Computed values

With PBEsol on HSE06 geometries, we obtain for Va$_\text{O}$-Va$_\text{O}$ in m-zirconium dioxide (charge -1, spin 1/2, on the O site with 4 Zr at a mean 2.21 Å and the O site with 4 Zr at a mean 2.21 Å, about Ci symmetry, nucleus: Zr with 7 O at 2.03 to 2.29 Å, 3.93 Å from the atom with the most spin, mean of 2 alike) (remark: not checked against measurements) a ⁹¹Zr nuclear quadrupole coupling constant (NQCC) of -24.3 MHz.